Calculated properties

r2SCAN run on Ag7Cr8Hf8SnS32(110) surface (space group No. 42) finished: surface formation energy = 0.58 J/m²
r2SCAN run on Dy2RuSi2 (space group C2/m), (20-1) surface finished: surface formation energy = 1.09 J/m²
r2SCAN run on Lu2PdO4(010) surface (space group No. 64) finished: surface formation energy = 1.58 J/m²
r2SCAN+rVV10 run on AgBi7Ge8Te20(001) surface (space group No. 1) finished: surface formation energy = 0.17 J/m²
r2SCAN run on Cu(311) surface finished: surface formation energy = 1.84 J/m²; vs measured: Cu (Fm-3m): mean surface energy 1.7 J/m² (solid-vapor)
r2SCAN run on defect chalcopyrite ZnGa2Te4(110) surface (remark: may be polar) finished: surface formation energy = 0.43 J/m²
r2SCAN run on Au8Sn3(10-11) surface (space group No. 167) (remark: perhaps lowered by a distortion) finished: surface formation energy = 0.41 J/m²
r2SCAN run on Ca2Mg12Pt7(0001) surface (space group No. 174) finished: surface formation energy = 1.03 J/m²
r2SCAN run on Nb4Al2C (space group Fd-3m), (311) surface finished: surface formation energy = 2.42 J/m²
r2SCAN run on LaAsTe(101) surface (space group No. 62) finished: surface formation energy = 0.67 J/m²
r2SCAN run on Pd2Si (space group I4/mmm), (213) surface finished: surface formation energy = 1.23 J/m²
r2SCAN run on YGeSi (space group Cmcm), (111) surface finished: surface formation energy = 0.78 J/m²
r2SCAN+rVV10 run on NaRhSe2(0001) surface (space group No. 166) finished: surface formation energy = 0.69 J/m²
r2SCAN run on RbNaO(001) surface (space group No. 129) finished: surface formation energy = 0.22 J/m²
r2SCAN+rVV10 run on ScTe2(201) surface (space group No. 62) finished: surface formation energy = 0.47 J/m²
RPBE run on NaSn2S3 (space group Immm), (103) surface finished: surface formation energy = 0.08 J/m²
r2SCAN run on Fe2CoB2 (space group Cmmm), (041) surface finished: surface formation energy = 2.33 J/m²
r2SCAN+rVV10 run on CaAg2Bi2(102) surface (space group No. 129) finished: surface formation energy = 0.55 J/m²
r2SCAN run on Ti4N(20-1) surface (space group No. 12) finished: surface formation energy = 2.10 J/m²
r2SCAN run on zinc blende CdSe(211) surface (space group No. 216) finished: surface formation energy = 0.52 J/m²
r2SCAN+rVV10 run on ScNi(221) surface (space group No. 221), no spin finished: surface formation energy = 1.84 J/m²
r2SCAN run on ScC(001) surface (space group No. 62) finished: surface formation energy = 2.00 J/m²
r2SCAN+rVV10 run on Zr5S2 (space group C2/c), (110) surface finished: surface formation energy = 1.77 J/m²
r2SCAN run on TaCo2B2(001) surface (space group No. 12) finished: surface formation energy = 2.94 J/m²